DFT results

| Crystal | Case | Functional | Remark | Energy released on binding a free Cl atom with the Fermi level at the bottom of the In0.5Ga0.5As conduction band [eV] |
|---|---|---|---|---|
| As dangling bond (backed by one Al, one Ga and one In) with added Cl near the interface of Al2O3 on As-terminated In0.5Ga0.5As(001) | in the In0.5Ga0.5As layer, 0.8 Å from its lower arsenic-terminated (001) boundary with Al2O3 (interface 2) | r²SCAN | one site in one model; the site was built around H, so may be tight; a lower structure may be missing; the passivant doesn't stay bonded at the defect; includes a wider rearrangement of the stack; the defect moves or rebonds away from this site; not checked against measurements | 3.27 |